formula, symmetry, theory, clamped-ion permittivity ε_∞ computed with the r2SCAN functional
AgInS2, Pna21, DFT (r2SCAN), 6.42